{"formula": "amorphous InGaZnO4 loaded with 1.7 nm⁻² HCl, starting from the bare surface", "case": "recoil ejection of Cl from the surface, kick along the outward normal to the Cl atom, which has 1 Cl-Ga bond to the surface and lies 0.61 Å below the highest atom, 1.16 nm² cell at 0 K", "xc": "DFT-r2SCAN", "remark": "a learned potential made the glass", "interatomic distance in the Cl–Ga bond to the surface before momentum transfer [Å]": 2.15, "initial Bader charge of the Cl recoil atom [e]": -0.59, "pre-recoil average Bader net charge of the gallium atoms bonded to it [e]": 1.78}